Calculated properties

magnesium hexafluoroantimonate (MgSb₂F₁₂) (P1̄) by r²SCAN+rVV10 → K0 27 GPa